Computed values

a free-standing (100) film of 6 cation layers cut from non-polar orthorhombic (Pbcn) HfO2, indexed on a 4.9 × 5.7 × 5.2 Å cell, with 1 H2O taken up on each face per 30 Å² cell by LDA on r²SCAN+rVV10 geometries (remark: not checked against measurements; sensitive to the arrangement of H) → magnitude of the vacuum-level step across the film 0.00 eV
HBr adsorbed on Mo(110) with an N precoverage of 8.0 nm⁻², supercell area of 1.12 nm² by optB88-vdW//rev-vdW-DF2 (remark: the same calculation in rev-vdW-DF2 missed its lab check on clean surfaces) → adsorption energy (negative values indicate binding) -0.34 eV
amorphous InGaZnO4 of low density (4.75 g/cm³), In atom (neighbours O at 2.09, 2.16, 2.18, 2.35 and 2.39 Å; nearest metal In at 3.15 Å; 2.32 Å from the defect) at an O vacancy (charge +1; the missing O was bonded to 3 In and 1 Ga; nearest metals In at 2.3 Å, Ga at 2.3 Å, In at 2.4 Å, In at 2.5 Å and In at 3.6 Å) by r2SCAN (remark: a learned potential made the glass; this form is never the stable one in HSE06) → s-like net spin within the atom's PAW radius 0.035 electrons, on-site p spin magnetisation within the PAW radius 0.036 electrons, l = 2 spin population in the atom's PAW augmentation sphere 0.010 electrons
Al₂O₃ glass, reaction Al-O + H2 → Al-H + H-O of one molecule with one Al-O bond, one bond chosen as representative, 1.79 Å long, coordination 5 O at the attacked Al and 3 Al at the leaving O, angles to the bond at that O 121° and 129° by rev-vdW-DF2 on r²SCAN+rVV10 geometries (remark: the same calculation in r2SCAN+rVV10 missed its lab check on reaction energies; a learned potential made the glass; other bonds change too; the search is unsure in glasses with a metal; the attacked bond doesn't fully break) → reaction energy relative to the gas-phase molecule and the pristine glass (negative = exothermic) 2.02 eV